Calculated properties

With HSE06@PBE, we obtain for InYAlN3 (Cm) a computed band gap E_g of 2.24 eV.